- monoclinic HfO2 [P21/c], As atom occupying an O lattice site (As_O), on the O site with 3 Hf neighbours at a mean 2.08 Å, net spin 0 μB at charge +5 and 1 μB at charge +4, in a metastable form at charge +4: hybrid DFT (HSE06) (remark: it has rearranged away from the named sites; one charge is never the lowest (negative U)) configuration coordinate displacement ΔQ for the +5/+4 transition 6.15 amu^½ Å, peak atomic displacement for the +5/+4 charge-state pair 0.48 Å
- 4H-SiC [P63mc], interstitial Ta, net spin 1 μB at charge +2 and 0 μB at charge +1: hybrid DFT (HSE06) configuration coordinate displacement ΔQ for the +2/+1 transition 1.29 amu^½ Å, peak atomic displacement for the +2/+1 charge-state pair 0.08 Å
- beta-Si3N4 [P63/m], Re atom occupying a Si lattice site (Re_Si), net spin 2 μB at charge -5 and 1 μB at charge -6: DFT (r2SCAN) (remark: an unsure charge correction) configuration coordinate displacement ΔQ for the -5/-6 transition 1.53 amu^½ Å, peak atomic displacement for the -5/-6 charge-state pair 0.09 Å
- diamond cubic Si [Fd-3m], Re substitutional (Re_Si), net spin 1 μB at charge 0 and 0 μB at charge -1: HISS configuration coordinate displacement ΔQ for the 0/-1 transition 0.58 amu^½ Å, peak atomic displacement for the 0/-1 charge-state pair 0.04 Å
- α-quartz SiO2 [P3221], Sn on Si's site next to a vacancy of O, net spin 1 μB at charge -1 and 0 μB at charge -2: hybrid DFT (HSE06) (remark: the same atoms are lower as another defect) configuration coordinate displacement ΔQ for the -1/-2 transition 4.03 amu^½ Å, peak atomic displacement for the -1/-2 charge-state pair 0.39 Å